Calculated properties

* TiSiO4 (F-43m): HSE calculated energy gap 5.86 eV
* InAu5Mn(31-1) surface (Cm): r²SCAN E_surf 0.99 J/m²
* Ni6TiSi (Fm-3m): r²SCAN bulk elastic modulus 225 GPa
* Ba2LuScH2O4 (C2): r²SCAN average volume per atom 15.0 A^3/atom
* RhPtSi2 (P21/m): r²SCAN G-modulus 102 GPa, E 261 GPa
* ordered Ni2Ge0.5Si0.5 (P21/m): r²SCAN ρ 8.35 g/cm3, energy relative to competing phases 15 meV/atom, atomisation energy per atom 4.92 eV/atom, DOS(EF) 0.48 per eV per atom
* Hf3HgB4Bi (P3m1): GGA-PBEsol formation energy from the elements -0.72 eV/atom
* V7Ti6C12 (R-3): r²SCAN ρ 5.37 g/cm3, energy relative to competing phases 64 meV/atom, atomisation energy per atom 6.83 eV/atom, DOS(EF) 0.36 per eV per atom
* Nb15MnLaBa7O48 (P1), neutral missing O atom: r²SCAN net magnetic moment of the vacancy supercell relative to the pristine supercell 2 μB
* BiNa6S2 (P-3m1): r2SCAN+rVV10 (remark: the magnetic order is undecided) magnetic moment per atom 0.02 Bohr magnetons per atom
* ordered CsPt2Ge1.5Si0.5 (Pnma): RPBE (remark: on (001)) areal double-layer capacitance Cdl from DFT-RPBE 11.1 μF/cm², potential of zero charge (RPBE) -2.67 V
* Al2CS (P-3m1): r²SCAN formation energy from the elements -0.73 eV/atom